| Compound | System | Method | Remark | Barrier height referenced to the adsorbed state [eV] | Transition-state energy relative to the separated reactants [eV] | Energy barrier of the reverse step [eV] | Energetic span of the reaction path (largest rise from any state to a later one) [eV] |
|---|---|---|---|---|---|---|---|
| hydroxylated α-cristobalite SiO2(101) with 4.9 single silanols per nm² | reaction O-H* + MoOCl4 → O-MoCl4(OH)* (addition across a double bond), 1.63 nm² slab cell | ωB97M-V//r2SCAN+rVV10 | not checked against measurements; a higher saddle may lie on the way | 1.18 | 0.21 | 0.25 | 1.18 |